Simulation summary

Compound, Symmetry, Theory, Energy of formation [eV per atom]
monoclinic Ca2Sb2S5, P2_1/c, r2SCAN+rVV10, -1.28
Hf2RuAl3, P63/mmc, r2SCAN meta-GGA, -0.65
Li2BaGeO4, I-42m, HSE06 hybrid DFT, -2.25
monoclinic HgAg2GeSe3S, Cm, r2SCANh, -0.29
monoclinic NbTiSbO6, Cc, r2SCAN meta-GGA, -2.63
V3TcB4, Pmm2, r2SCAN meta-GGA, -0.80
trigonal Mn2MgAs2, P-3m1, r2SCAN meta-GGA, -0.56
HfCuSi2, P4/nmm, r2SCAN meta-GGA, -0.48